Simulation summary

Q: What does transition-state theory on r2SCAN+rVV10 (no better than guessing on published processes) give for the initial uptake of HfCl4 after the inhibitor (dimethylamino)trimethylsilane (100 Pa; a layer with a one-molecule gap in each cell wherever it stays) on TiN(111) with a full O layer on the sites of the next N layer and one third of the O terminated by H, versus amorphous SiO$_{2}$ (4.1 OH/nm²) (precursor pressure of 10 Pa) (remark: this method missed its lab check on sticking probabilities; first steps on ideal surfaces, not a film's selectivity; one patch of a glass that a learned potential made; the slab has a lower form; this approach missed its lab check on selectivity; uptake on SiO2 may be too high; uptake on oxidised TiN is rough)?
A: The log₁₀(r(oxidised TiN)/r(SiO$_{2}$)), T = 150 °C is 1.5 and the log₁₀(r(oxidised TiN)/r(SiO$_{2}$)), T = 250 °C is 2.0.